| crystal | space group | case | theory | remark | result |
|---|---|---|---|---|---|
| bare β-Si3N4(10-10) | - | S atom (bonded to H and C, and to Si of the surface) of intact adsorbed EtSH, coverage 0.76 per nm² | HSE06 ΔSCF on r2SCAN+rVV10 geometries | its lab check passed, but had no case like this | binding energy E_b of the sulfur 2p3/2 level with respect to the vacuum level of the surface without adsorbates (calibrated to one measured line) 171.30 eV |
| a-InGaZnO4 (6.9 OH/nm²) | - | band of the bend of OH bonded to two Zn (the lower in wavenumber of 2 such; one mode per cell) at the reacting site after the step O-H* + HfCl4 → O-HfCl3* + HCl, 1.2 nm² supercell | GGA-PBEsol | not checked against measurements; one small patch, and a learned potential made the glass; the product may have lower forms; rough, from few k-points | absolute IR intensity A per cell (E ∥ surface, both directions summed) 21 km/mol |
| reaction Rh(C2H4)2(Cp)* → Rh(C2H4)(Cp)* + C2H4* on Rh(211) precovered with 1.7 (Cp) per nm² | - | 1.78 nm² surface supercell | harmonic transition-state theory on rev-vdW-DF2 | this method missed its lab check on clean surfaces' barriers; the layer rearranges into a higher form than its reference, and a lower one may exist; the search may have missed a lower arrangement of the layer; may be too fast, as any rise to the separated fragments isn't counted | base-10 logarithm of the reaction probability per incident gas molecule at 300 °C, if not blocked by the layer 0.0 |
| NbSi2 | P6222 | free-standing 1.32 nm thick (0001) film, 6 atomic layers | RPBE on rescaled r2SCAN geometries | - | density of states at the Fermi level 0.740 states/(eV atom) |
| vacant Si site near the boundary between HfO2 and a Si(001) substrate | - | 1.6 Å into the Si from interface 2, the lower (001) face of Si against HfO2, at a site bonded to 4 Si | HSE | one site in one model; a nearby site is lower; a lower state of another sort isn't counted; the defect moves or rebonds away from this site; includes a wider rearrangement of the stack; not converged with the cell's size; a charge may be bound only by the small cell; this method missed its lab check | effective correlation energy U (negative for negative-U behavior), charge state 0 -1.05 eV |
| zinc blende AlN co-doped with 16.7% Sr and 16.7% Hf on the cation sites | - | zero stress, one Al32Sr8Hf8N48 special quasirandom structure (SQS) | r2SCAN+rVV10 | - | mean Bader charge on Al atoms 2.47 e; mean Bader charge on Hf atoms 2.28 e; mean Bader charge on Sr atoms 1.42 e; mean Bader charge on N atoms -2.27 e |
| amorphous In-Ga oxide (In:Ga = 1:1) | - | O atom (bonded to 3 In; 2.95 Å from the defect) at an O vacancy holding two H (charge +2; as one H on metal and a hydroxyl; the missing O was bonded to 2 In and 2 Ga; nearest metals Ga at 2.0 Å, In at 2.3 Å, Ga at 2.3 Å, In at 3.0 Å and In at 3.3 Å) | LAK on r2SCAN geometries | such values missed their lab check; a learned potential made the glass | C_Q(¹⁷O) 3.68 MHz |
| ZrO2:(Ca,Nb) in the polar Pca2₁ phase, on 3.12% and 6.25% of cation sites respectively | - | zero external stress, one special quasi-random Zr29Nb2CaO64 cell, domain-wall-free switching with interchange of the spacer and polar layers | r2SCAN+rVV10 | not checked against measurements | energy difference between the reversed and initial states at fixed dopant positions -0.3 meV per formula unit; ferroelectric polarization P_s along c, half of the total reversal 2P_s 53.8 μC/cm2 |
| gaseous Ga(CH2tBu)Cl2 | - | name: dichloro(neopentyl)gallium | G0W0@ωB97X-D3(BJ)//ωB97X-D3(BJ) | not checked against measurements | binding energy of occupied level 8, counted from the highest, with levels of like energy grouped 12.9 eV; binding energy of occupied level 9, counted from the highest, with levels of like energy grouped 13.5 eV; binding energy of occupied level 10, counted from the highest, with levels of like energy grouped 14.1 eV; binding energy of occupied level 11, counted from the highest, with levels of like energy grouped 14.6 eV; binding energy of occupied level 12, counted from the highest, with levels of like energy grouped 15.1 eV; binding energy of occupied level 13, counted from the highest, with levels of like energy grouped 15.9 eV |
| Q³ α-cristobalite SiO2(101) surface (4.9 SiOH nm⁻²) | - | band of the O-H stretch of OH bonded to Si (one mode per cell) at the reacting site after the step Zr-O-H* + HfCl4 → Zr-O-HfCl3* + HCl (earlier: ZrCl4 binds at O-H and loses Cl as HCl, then H2O replaces the grafted group's Cl with OH, releasing HCl (three times)), 1.6 nm² supercell | r2SCAN+rVV10 | the product may have lower forms | bond length averaged over the stretching bonds 0.962 Å; Cartesian spring constant between the bonded atoms along the internuclear axis 49.9 eV/Å² |
| H interstitial in amorphous In-Sb-O (In:Sb = 5:1) | - | site mean | HISS | a learned potential made the glass; not checked against measurements | thermodynamic transition level (+1/-1) below E_C (only the hydride considered at q = -1) -1.09 eV |
| a shorted capacitor of tetragonal (P4mm) PbZr0.5Ti0.5O3 (001) between Ir(001) electrodes | - | 17 cation planes thick, ending in PbO, ordered alloy, fcc Ir strained to fit the film, abrupt single-domain model | PBEsol with a finer k-mesh on r2SCAN+rVV10 geometries | the same calculation in r2SCAN+rVV10 missed its lab check; includes any change in the interface's bonding | n-type SBH difference between polarization states (away from minus toward the electrode) -0.08 eV |